DFT results

Zr3Ni3CuSn3 (P3m1), interstitial He
functional: DFT (r2SCAN)
binding energy of a single interstitial He atom: -1.51 eV
ΔV_rel(He_i): 4.0 Å³
total magnetic moment of the cell with one extra He atom relative to the pristine cell: 0.00 Bohr magnetons